Simulation summary

coincidence interface of B20 CoSi(001) with N-terminated TiN(111), matched at 6:15 surface cells, rotated by 0°, TiN strained by 1.5% and -2.4%
functional: r2SCAN+rVV10
remark: the same calculation in r2SCAN missed its lab check; an idealized interface; the interface was relaxed in a higher electronic state; its electronic or magnetic state is unsure
W$_{adh}$: 2.29 J m-2
work of separation along the original interface plane, each face keeping its interfacial atoms: 2.28 J m-2

the D023 Al3Zr(114) / 4 atomic planes of hcp Ru(0001) / D023 Al3Zr(114) junction, listed from the bottom up, matched at 2:18:2 surface cells, strained by up to 3%, close-packed rows parallel, the two leads aligned
functional: DFT (PBEsol)
remark: the same calculation in r2SCAN missed its lab check; an idealized interface; a lower structure may exist
work of adhesion of the interface between Ru and the upper Al$_{3}$Zr: 4.49 J m-2

L12 Al3Sc(111) / C11b MoSi2(110) junction, listed from the bottom up, matched at 4:7 surface cells, strained by up to 1.8%, each crystal's close-packed rows turned from the last one's by 10°
functional: r2SCAN meta-GGA
remark: this method missed its lab check; an idealized interface
work of adhesion W$_{ad}$ of the Al$_{3}$Sc (lower)/MoSi$_{2}$ (upper) interface: 2.40 J m-2

coincidence interface of tetragonal MoSi2(110) with Ti(0001), matched at 4:9 surface cells, rotated by 0.1°, Ti strained by 2.8% and 2.5%
functional: RPBE
remark: the same calculation in r2SCAN missed its lab check; an idealized interface
W$_{adh}$: 3.52 J m-2

interface of fcc Ir(111) with overlying MnP-type NiSi(010), listed from the bottom up, matched at 13:3 surface cells, strained by up to 2.6%, each crystal's close-packed rows turned from the last one's by 3°
functional: RPBE
remark: the same calculation in r2SCAN missed its lab check; an idealized interface
work of adhesion between the lower Ir and the upper NiSi: 3.49 J m-2

interface between fcc Ir(111) and C40-type VSi$_{2}$(0001), listed from the bottom up, matched at 3:1 surface cells, strained by up to 2%, close-packed rows parallel
functional: DFT (PBEsol)
remark: the same calculation in r2SCAN missed its lab check; an idealized interface
work of adhesion between the lower Ir and the upper VSi$_{2}$: 5.29 J m-2

the coincidence interface of Cu(111) with N-terminated TiN(111), matched at 4:3 surface cells, rotated by 30°, TiN strained by -2.4% and -2.4%
functional: DFT (PBEsol)
remark: the same calculation in r2SCAN missed its lab check; an idealized interface
W$_{adh}$: 2.41 J m-2

junction of (111)-oriented fcc iridium with (110)-oriented C11b-phase WSi$_{2}$, listed from the bottom up, matched at 3:1 surface cells, strained by up to 2.3%, close-packed rows parallel
functional: r2SCAN meta-GGA
remark: this method missed its lab check; an idealized interface
work of adhesion between the lower Ir and the upper WSi$_{2}$: 4.77 J m-2